Calculations on Zr$_2$PdSi$_2$ (Immm, No. 71) (at 6 GPa) with GGA-PBEsol yield a calculated band gap of 0.0 eV.